According to r2SCAN, Ca2Ga(CN2)2N (space group Pmmn) has a theoretical minimum vertical gap between the valence and conduction bands of 3.56 eV.

At the r2SCAN level, V₉Os₃Ir₂B₂₂ (space group P-6m2, no. 187) shows a formation enthalpy of -0.61 eV atom⁻¹.

According to r2SCAN, Fe2PdAg (space group I4/mmm) has a site magnetic moment (max.) of 3.21 Bohr magnetons, a magnetic polarization J of 1.34 T, an absolute DOS spin polarization at EF of 64 % and an E(lowest non-FM order) − E(FM) of 71 meV per magnetic atom.

According to PBEsol+DMFT at 600 K, paramagnetic, Rh₅V₃O₁₆ (space group Cmmm, no. 65) (double counting: following, bands: pbesol, kelvin: 600) has a charge gap of the paramagnetic DMFT solution of 0.0 eV, a largest screened local moment along one axis from paramagnetic DMFT of 0.25 Bohr magnetons and a maximum root-mean-square z component of the instantaneous local moment in DMFT of 1.37 Bohr magnetons.

At the r²SCAN+U level, AlMoO₃ (space group P2₁/m, no. 11) shows a bulk modulus K of 126 GPa.

At the r2SCAN level, iron trigallide (space group P2/c, no. 13) shows a bulk modulus K of 71 GPa.

At the r2SCAN level, Sr₃NiPd₈ (space group R3m, no. 160) shows a density of 8.50 g/cm3, an energy relative to competing phases of 39 meV per atom, an E_coh of 4.06 eV atom⁻¹ and a D(EF) of 0.58 per eV per atom.

According to r2SCAN, KBa₃Sr₄Ta₂V₆O₂₄ (space group R-3m, no. 166) has a site magnetic moment (max.) of 0.96 Bohr magnetons, a magnetic polarization J of 0.17 T, an absolute DOS spin polarization at EF of 100 % and an E(lowest non-FM order) − E(FM) of 21.9 meV per magnetic atom.

According to r2SCAN, ScPd₃Ge (space group P2₁/m, no. 11) has a net magnetic moment μ of 0.00 μB/atom.

According to r2SCAN, La₂MgGeO₆ (space group Cc, no. 9) has a formation enthalpy of -3.08 eV atom⁻¹.

At the r2SCAN level, ScAl₃O₆ (space group Pca2₁, no. 29) shows a cell volume per atom of 10.1 Å³ per atom.

According to r2SCAN, Er2Mn3Co4B6 (space group R-3m) has a bulk modulus K of 155 GPa.